DFT results

Within ωB97X-D3(BJ), gaseous MgCl(SMe)⁻ (doublet, anion of: chloro(methanethiolato)magnesium) is found to have a zero-point energy of 1.086 eV, a lowest harmonic wavenumber of 58 cm-1 and a highest harmonic wavenumber of 3143 cm-1.
F substituting for one Al atom at a depth of 2.3 Å in Al-terminated θ-CuAl₂(001) (off-site relaxation of F) was studied in r²SCAN+rVV10 on rescaled rev-vdW-DF2 geometries (remark: the same calculation in rev-vdW-DF2 missed its lab check on pure metals), where its substitution energy (F taken from gaseous HF minus ½ H2, Al returned to solid Al) equals 0.23 eV and its segregation energy (from the like site 4.7 Å deep, negative if this site is favored) equals 0.00 eV.
A Ga atom (bonded to 4 O; 3.47 Å from the defect) at an O vacancy (charge +2; the missing O was bonded to 1 In and 3 Zn; nearest metals Zn at 2.0 Å, Zn at 2.1 Å, In at 2.3 Å, Zn at 2.6 Å and In at 3.2 Å) in amorphous InGaZnO₄ (a-InGaZnO₄) was studied in HSE06 on r²SCAN geometries (remark: such values missed their lab check; a learned potential made the glass), where its quadrupole coupling C_Q of ⁷¹Ga equals 14.4 MHz.
gaseous InMe(acac) (name: (acetylacetonato)(methyl)indium) was studied in binary-encounter-Bethe (BEB) theory on Hartree-Fock orbitals with an ωB97M-V threshold (remark: not checked against measurements), where its total electron-impact ionization cross section at 8 eV equals 0.204 Å², its total electron-impact ionization cross section at 10 eV equals 0.670 Å², its total electron-impact ionization cross section at 12 eV equals 1.46 Å², its total electron-impact ionization cross section at 15 eV equals 2.95 Å², its total electron-impact ionization cross section at 20 eV equals 6.90 Å² and its total electron-impact ionization cross section at 30 eV equals 13.1 Å².